molybdenum in Im3̄m, O_i–P_Mo defect pair, periodic simulation cell of 108 sites by r²SCAN => O–P distance in the lowest-energy configuration found 1.81 Å